Ge₂Ga₂Te₅ [P3̄m1], (0001) plane strained biaxially by -1% by r2SCAN+rVV10 → out-of-plane strain normal to (0001) 1.153 %
Nb₈Au [I4/mmm] by HISS → mean atomic volume 17.7 Å^3/atom
ordered Hf₃Ge₀.₅Si₀.₅ [Pm3̄] by DFT-HSE06 → theoretical band-gap energy 0.00 eV
SrAg₂GeS₄ [Pmn2₁], (100) plane strained biaxially by -1.5% by DFT-PBEsol → mean atomic volume 23.1 Å^3/atom
β-Mg₂SiO₄, under 20 GPa by DFT-PBEsol → median photon energy of the optical transitions 12.94 eV
Sc₄As₂Se₃ [C2/m] by SevenNet-0 (machine-learned potential) → compression modulus 46 GPa
Ti₃Ru₃IrPt₂Sn₃ [Imm2], +0.75% [100] uniaxial strain by DFT-HSE06 (remark: doubtful: the average over energy may be far from the value at the Fermi level itself, and can even change the other way) → density of states within about 0.4 eV of the Fermi energy 0.226 states/eV per atom
CrMn₂Pt [Fm3̄m] by DFT-r2SCAN (remark: doubtful: the run may have ended in a false, metastable or unconverged electronic or spin state) → mass density 9.677 g/cm^3, mean distance to the closest neighbouring atom 2.709 Å, lattice constant a 6.257 Å, average distance from the Pt site to its 8 nearest neighbors 2.709 Å